compound; space group; system; method; remark; result
AuHg2AlS4; I-42m; on the lattice of AgHg2AlS4; hybrid DFT (HSE06); -; computed smallest direct gap 0.930 eV
tetragonal CaSr3Zn2; P4mm; -; SevenNet-0 (machine-learned potential); without LO-TO splitting; highest zone-center phonon frequency 142 cm-1
tetragonal Mg4ZnAl; I422; -; DFT (LDA); -; density of states within about 0.2 eV of the Fermi level 0.383 states/eV per atom
rhombohedral Mg6SeTe5; R3; -; DFT-PBEsol; -; elastic Debye temperature 186.1 K
monoclinic MgHgSe2; Cm; -; hybrid DFT (HSE06); -; "lattice constant a 14.24 Å; lattice constant b 4.309 Å; lattice constant c 7.380 Å; density 5.707 g/cm³; mean distance to the nearest neighbour 2.601 Å; β of the conventional cell 100.2 °"
monoclinic MgPb3Sn2Te6; C2/m; at 4 GPa; DFT-PBEsol; -; computed band gap 0.32 eV
hexagonal TiBiS2; P-6m2; shear strain of +3.6% between the [11-20] and [0001] directions; hybrid DFT (HSE06); -; computed band gap 0.00 eV
rhombohedral Cs4BeAs2; R-3m; -; DFT (r2SCAN); without LO-TO splitting; highest zone-center phonon frequency 778 cm-1
Sr2ZnO3; Immm; on the lattice of Ca2ZnO3; evGW0@r²SCAN; -; computed band gap 5.09 eV
BaLa2SnO6; R3; +3% uniaxial strain along [0001], other dimensions held; r²SCAN+SOC; -; computed band gap 3.67 eV
tetragonal SnGe3Se8; P-4; -; GW (G0W0@r²SCAN); -; computed smallest direct gap 2.551 eV
CoRu3Pd4Si4; I-42m; -; DFT-PBEsol; -; volume 13.8 Å³/atom
triclinic Ag2HgBr2I2; P1; (010) plane strained biaxially by +0.75%; hybrid DFT (HSE06); -; computed smallest direct gap 2.295 eV
tetragonal In4AlN5; I-4m2; -; DFT-PBEsol; -; "elastic constant C44 87.83 GPa; Poisson's ratio (Hill average) 0.317; Vickers hardness (empirical estimate) 9.234 GPa; longitudinal speed of sound in a polycrystal 5.955 km/s; transverse speed of sound in a polycrystal 3.082 km/s; elastic Debye temperature 422.7 K"
trigonal ZrPtSe2Te2; P3m1; -0.75% strain applied along the [11-20] axis; r²SCAN+D3(BJ); -; volume 25.6 Å³/atom
tetragonal Li2TlGaTe4; I-4; -; r²SCAN0; -; computed band gap 2.40 eV
rhombohedral BiAlF6; R-3; at 8 GPa; DFT-PBEsol; -; lowest optical phonon at the zone centre (negative if imaginary) 100.2 cm⁻¹
rhombohedral NaBi2TaO6; R3; (10-10) plane strained biaxially by +1.5%; DFT (r2SCAN); -; volume 14.6 Å³/atom
rhombohedral Sr2BN2H; R-3m; -; DFT (r2SCAN); -; volume 18.7 Å³/atom
monoclinic BiO2 (bismuth tetroxide); C2/c; -1.6% strain applied along the [100] axis; PET-OMat-S (machine-learned potential); -; lowest optical phonon at the zone centre (negative if imaginary) 50.65 cm⁻¹
rhombohedral Zn4SeTe3; R3m; -; HISS; -; computed band gap 1.95 eV
Pd3Sn4; C2/m; -; SG4; -; volume 20.1 Å³/atom
cubic AlGa3N4; Pm-3m; -; PET-OMAD-S (machine-learned potential); -; energy of mixing from AlN and GaN in the Fm-3m structure 21.15 meV/atom
rhombohedral CuNiGe4; R-3m; -; SevenNet-l3i5 (machine-learned potential); -; volume 16.4 Å³/atom